According to rev-vdW-DF2, the Ca-Fe-Al compound CaFe₂Al₃ (P4/mmm) has a volume of 15.1 Å³ per atom.

According to SCAN, calcium gold copper silicide (CaAuCuSi₂) (I-4m2) has a volume of 17.2 Å³ per atom.